With DFT (r2SCAN), we obtain for Sr2ZnAl [Amm2] a 3d orbital population per Zn atom (occupied states) of 10, an occupied Zn 3d band center relative to the Fermi level of -7.28 eV, a 3p orbital population per Al atom (occupied states) of 3.5 and an occupied Al 3p band center relative to the Fermi level of -1.37 eV.
Calculations on La2CuZn3Al4 [P-4m2] with DFT (r2SCAN) yield a 5d orbital population per La atom (occupied states) of 2.5, an occupied La 5d band center relative to the Fermi level of -2.01 eV, a 4f orbital population per La atom (occupied states) of 0.1, an occupied La 4f band center relative to the Fermi level of -1.58 eV, a 3d orbital population per Cu atom (occupied states) of 9.7 and an occupied Cu 3d band center relative to the Fermi level of -3.18 eV.
Calculations on Co5CuGa6 [P2/m] with DFT (r2SCAN) yield a 3d orbital population per Co atom (occupied states) of 8.0, an occupied Co 3d band center relative to the Fermi level of -1.99 eV, a 3d orbital population per Cu atom (occupied states) of 9.7, an occupied Cu 3d band center relative to the Fermi level of -4.10 eV, a 4s orbital population per Ga atom (occupied states) of 1.0 and an occupied Ga 4s band center relative to the Fermi level of -7.90 eV.
With r2SCAN+rVV10, we obtain for In2Te3 [C2/m] a 5s orbital population per In atom (occupied states) of 1.1, a barycentre of the filled part of the In 5s band referenced to the valence band edge Ev of -5.77 eV, a 5p orbital population per In atom (occupied states) of 1.7, a 5s orbital population per Te atom (occupied states) of 1.8, a barycentre of the filled part of the Te 5s band referenced to the valence band edge Ev of -10.68 eV and a 5p orbital population per Te atom (occupied states) of 4.3.
With DFT (r2SCAN), we obtain for YMgCuAg [F-43m] a 4d orbital population per Y atom (occupied states) of 2.6, an occupied Y 4d band center relative to the Fermi level of -1.89 eV, a 3d orbital population per Cu atom (occupied states) of 9.8, an occupied Cu 3d band center relative to the Fermi level of -2.88 eV, a 4d orbital population per Ag atom (occupied states) of 9.8 and an occupied Ag 4d band center relative to the Fermi level of -5.34 eV.
Calculations on La4GaC [Cmc2_1] with DFT (r2SCAN) yield a 5d orbital population per La atom (occupied states) of 2.1, an occupied La 5d band center relative to the Fermi level of -1.60 eV, a 4f orbital population per La atom (occupied states) of 0.2, an occupied La 4f band center relative to the Fermi level of -1.38 eV, a 4s orbital population per Ga atom (occupied states) of 1.2 and an occupied Ga 4s band center relative to the Fermi level of -5.78 eV.
With DFT (r2SCAN), we obtain for NiAuGa [Cmcm] a 4p orbital population per Ga atom (occupied states) of 2.4 and an occupied Ga 4p band center relative to the Fermi level of -4.30 eV.
With r2SCAN+U, we obtain for ZnFe2(PO4)2 [C2/c] a 2p orbital population per O atom (occupied states) of 5.1 and a barycentre of the filled part of the O 2p band referenced to the valence band edge Ev of -4.79 eV.
With r2SCAN+rVV10, we obtain for PbSn2Cl6 [P21/c] a 6s orbital population per Pb atom (occupied states) of 2.0, a barycentre of the filled part of the Pb 6s band referenced to the valence band edge Ev of -6.50 eV, a 6p orbital population per Pb atom (occupied states) of 1.2, a 5s orbital population per Sn atom (occupied states) of 1.9, a barycentre of the filled part of the Sn 5s band referenced to the valence band edge Ev of -4.16 eV and a 5p orbital population per Sn atom (occupied states) of 1.4.
With DFT (r2SCAN), we obtain for KLuO2 [R-3m] a 3p orbital population per K atom (occupied states) of 6.0, a barycentre of the filled part of the K 3p band referenced to the valence band edge Ev of -12.65 eV, a 5d orbital population per Lu atom (occupied states) of 1.2, a barycentre of the filled part of the Lu 5d band referenced to the valence band edge Ev of -2.22 eV, a 4f orbital population per Lu atom (occupied states) of 14 and a barycentre of the filled part of the Lu 4f band referenced to the valence band edge Ev of -1.72 eV.
With r2SCAN+rVV10, we obtain for Rb2Pd2NpSe4 [C2/m] a 4p orbital population per Rb atom (occupied states) of 6.0, an occupied Rb 4p band center relative to the Fermi level of -11.47 eV, a 4d orbital population per Pd atom (occupied states) of 9.2, an occupied Pd 4d band center relative to the Fermi level of -2.57 eV, a 6d orbital population per Np atom (occupied states) of 2.4 and a 5f orbital population per Np atom (occupied states) of 4.0.
Calculations on CsTl2PbCl5 [Immm] with r2SCAN+rVV10 yield a 5p orbital population per Cs atom (occupied states) of 6.0, a barycentre of the filled part of the Cs 5p band referenced to the valence band edge Ev of -7.86 eV, a 6s orbital population per Tl atom (occupied states) of 2.0, a barycentre of the filled part of the Tl 6s band referenced to the valence band edge Ev of -3.87 eV, a 6p orbital population per Tl atom (occupied states) of 0.7 and a 6s orbital population per Pb atom (occupied states) of 1.9.
Calculations on Ba2Rh2Sn2N [C2/m] with DFT (r2SCAN) yield a 5p orbital population per Ba atom (occupied states) of 6.0, an occupied Ba 5p band center relative to the Fermi level of -13.70 eV, a 4d orbital population per Rh atom (occupied states) of 8.2, an occupied Rh 4d band center relative to the Fermi level of -2.75 eV, a 5s orbital population per Sn atom (occupied states) of 1.6 and an occupied Sn 5s band center relative to the Fermi level of -7.45 eV.
Calculations on LaYPt10 [Pmmm] with DFT (r2SCAN) yield a 5d orbital population per La atom (occupied states) of 2.0, an occupied La 5d band center relative to the Fermi level of -3.40 eV, a 4f orbital population per La atom (occupied states) of 0.2, an occupied La 4f band center relative to the Fermi level of -2.22 eV, a 4d orbital population per Y atom (occupied states) of 1.8 and an occupied Y 4d band center relative to the Fermi level of -3.30 eV.
Calculations on Ti2NbFe5B2 [P4/mbm] with DFT (r2SCAN) yield a 2p orbital population per B atom (occupied states) of 2.7 and an occupied B 2p band center relative to the Fermi level of -3.99 eV.
Calculations on orthorhombic Ta2NiSe5 with r2SCAN+rVV10 yield a 3d orbital population per Ni atom (occupied states) of 8.8, an occupied Ni 3d band center relative to the Fermi level of -2.23 eV, a 5d orbital population per Ta atom (occupied states) of 3.8, a 4p orbital population per Se atom (occupied states) of 4.4 and an occupied Se 4p band center relative to the Fermi level of -3.57 eV.
With DFT (r2SCAN), we obtain for Sc6C2O3N [C2/m] a 2p orbital population per N atom (occupied states) of 4.3 and an occupied N 2p band center relative to the Fermi level of -4.10 eV.
With r2SCAN+rVV10, we obtain for C17H15ClO2 [P2_1] a 2p orbital population per C atom (occupied states) of 2.8, a barycentre of the filled part of the C 2p band referenced to the valence band edge Ev of -5.17 eV, a 1s orbital population per H atom (occupied states) of 0.7, a barycentre of the filled part of the H 1s band referenced to the valence band edge Ev of -5.96 eV, a 2p orbital population per O atom (occupied states) of 4.5 and a barycentre of the filled part of the O 2p band referenced to the valence band edge Ev of -4.02 eV.
With r2SCAN+rVV10, we obtain for Mg2GeI6 [P-31m] a 4s orbital population per Ge atom (occupied states) of 2.0, a barycentre of the filled part of the Ge 4s band referenced to the valence band edge Ev of -6.41 eV, a 4p orbital population per Ge atom (occupied states) of 1.9, a 5p orbital population per I atom (occupied states) of 5.5 and a barycentre of the filled part of the I 5p band referenced to the valence band edge Ev of -2.10 eV.
Calculations on AgZnInF6 [P-31c] with DFT (r2SCAN) yield a 5p orbital population per In atom (occupied states) of 0.5, a barycentre of the filled part of the In 5p band referenced to the valence band edge Ev of -5.08 eV, a 2p orbital population per F atom (occupied states) of 5.6 and a barycentre of the filled part of the F 2p band referenced to the valence band edge Ev of -4.20 eV.
Calculations on monoclinic double perovskite Sr2YNbO6 with DFT (r2SCAN) yield a 4d orbital population per Y atom (occupied states) of 1.2, a barycentre of the filled part of the Y 4d band referenced to the valence band edge Ev of -2.11 eV, a 4d orbital population per Nb atom (occupied states) of 2.5, a barycentre of the filled part of the Nb 4d band referenced to the valence band edge Ev of -3.09 eV, a 2p orbital population per O atom (occupied states) of 5.0 and a barycentre of the filled part of the O 2p band referenced to the valence band edge Ev of -1.49 eV.
With r2SCAN+rVV10, we obtain for GeSi2As3 [C2/m] a 4s orbital population per Ge atom (occupied states) of 1.3, a barycentre of the filled part of the Ge 4s band referenced to the valence band edge Ev of -9.25 eV, a 4p orbital population per Ge atom (occupied states) of 2.5, a 3p orbital population per Si atom (occupied states) of 2.6, a 4s orbital population per As atom (occupied states) of 1.7 and a barycentre of the filled part of the As 4s band referenced to the valence band edge Ev of -10.63 eV.
With DFT (r2SCAN), we obtain for Pt3Sb2S2 [I2_13] a 5d orbital population per Pt atom (occupied states) of 8.8, an occupied Pt 5d band center relative to the Fermi level of -3.77 eV, a 5s orbital population per Sb atom (occupied states) of 1.8, an occupied Sb 5s band center relative to the Fermi level of -9.59 eV, a 5p orbital population per Sb atom (occupied states) of 3.0 and an occupied Sb 5p band center relative to the Fermi level of -4.06 eV.
Calculations on Pt5Cu4Zn [P4/mmm] with DFT (r2SCAN) yield a 5d orbital population per Pt atom (occupied states) of 9.2, an occupied Pt 5d band center relative to the Fermi level of -3.00 eV, a 3d orbital population per Cu atom (occupied states) of 9.7, an occupied Cu 3d band center relative to the Fermi level of -2.32 eV, a 3d orbital population per Zn atom (occupied states) of 10 and an occupied Zn 3d band center relative to the Fermi level of -7.24 eV.